ferroelectric orthorhombic HfO2, (100)-oriented surface, film thickness 7.9 Å by DFT-LDA (remark: doubtful: it includes the strain energy of another functional's geometry) → surface energy σ 1.9 J/m^2
YSc2In2N5 (C2/m), (100) surface, 9.5 Å film by SevenNet-0 (machine-learned potential) → surface energy σ 1.6 J/m^2